## gaseous In(NMe3)⁻, triplet, in loosely held pieces, anion of: (trimethylamine)indium
ωB97M-V//ωB97X-D3(BJ) results
remark: the singlet is spin-contaminated, so the true gap is probably about twice this
electronic energy difference (singlet minus triplet): 0.13 eV